DFT results

At the r2SCAN level, intermetallic Mg2RuAl (P4mm, no. 99) shows a Vzz at the Ru nucleus of 6.20 ×10²¹ V/m², a ruthenium electric field gradient (EFG) asymmetry parameter of 0.00, a magnitude of CQ(Ru) of 69.0 MHz, a highest nuclear quadrupole resonance frequency of ruthenium of 20.7 MHz, a Vzz at the Al nucleus of 1.97 ×10²¹ V/m² and an aluminum electric field gradient (EFG) asymmetry parameter of 0.00.
At the r2SCAN level, intermetallic HfRhPd2 (P4/mmm, no. 123) shows an enthalpy of formation of -0.8 eV per atom.
According to r2SCAN, Na4NpO4(OH)3·2H2O (P-1) has a mean Bader atomic volume of sodium of 8.6 Å3, a mean Bader atomic volume of neptunium of 13.7 Å3, a mean Bader atomic volume of oxygen of 18.4 Å3 and a mean Bader atomic volume of hydrogen of 2.0 Å3.
According to r2SCAN, AlB2-type magnesium diboride has a B 2p contribution to N(EF) in states per eV per B atom of 0.30.